First-principles data

When a Cr-for-Al substitution in corundum (Al$_2$O$_3$) (neutral charge state, spin magnetic moment 3 μ$_B$) is calculated with PBEsol, the Cr-O bond length (3 nearest O atoms) is 1.94 Å, the Cr–O bond-stretching force constant (3 nearest O neighbours) is 8.4 eV/Å², the chromium–oxygen separation for the 4th to 6th closest neighbouring oxygen atoms is 1.99 Å and the radial spring constant between chromium and the 4th to 6th closest oxygen atoms is 5.7 eV/Å².